Calculated properties

zinc-blende MgSe in F-43m, +1.5% biaxial strain in the (111) plane
functional: DFT-HSE06
softest optical mode frequency at q = 0 (negative if unstable): 263.4 1/cm

tetragonal Ag2ScGe in P4/mmm, no. 123
functional: DFT-HSE06
softest optical mode frequency at q = 0 (negative if unstable): 61.10 1/cm

BePbSb2 in I-42d, -1% biaxial strain in the (100) plane
functional: DFT-r2SCAN
softest optical mode frequency at q = 0 (negative if unstable): 43.61 1/cm

orthorhombic SrAu2AgGe in Imm2, no. 44
functional: PET-MAD-S 1.6 (machine-learned potential)
softest optical mode frequency at q = 0 (negative if unstable): 32.36 1/cm

YTaO4 in P4/nbm
functional: DFT-PBEsol
softest optical mode frequency at q = 0 (negative if unstable): 39.86 1/cm
mean high-frequency relative permittivity: 4.771
directionally averaged long-wavelength refractive index: 2.184
refractive index difference ne − no: 0.041

MnRh2Al3 in P4/mmm
functional: SOGGA
softest optical mode frequency at q = 0 (negative if unstable): 128.0 1/cm

rhombohedral silver hexafluoroantimonate in R-3, no. 148
functional: DFT-PBEsol
softest optical mode frequency at q = 0 (negative if unstable): 50.03 1/cm

Cs2Al2P2S in C2/m, +2% biaxial strain in the (001) plane, other dimensions held
functional: DFT-PBEsol
softest optical mode frequency at q = 0 (negative if unstable): 50.04 1/cm